Computed values

crystal	space group	system	functional	remark	result
corundum (Al₂O₃)	-	C-Ca pair (C_O–Ca_Al), charge 0, spin 1/2, about C1 symmetry	r2SCAN on HSE06 geometries	this charge is never the stable one	total net spin on aluminum atoms 0.10 electrons; total net spin on carbon atoms 0.63 electrons; total net spin on calcium atoms 0.01 electrons; total net spin on oxygen atoms 0.27 electrons
wurtzite AlN	P63mc	Ca on Al's site next to Zn on Al's site, charge 0, spin 1, about C1 symmetry	HSE06	-	total net spin on aluminum atoms 0.00 electrons; total net spin on calcium atoms 0.09 electrons; total net spin on nitrogen atoms 1.90 electrons; total net spin on zinc atoms 0.02 electrons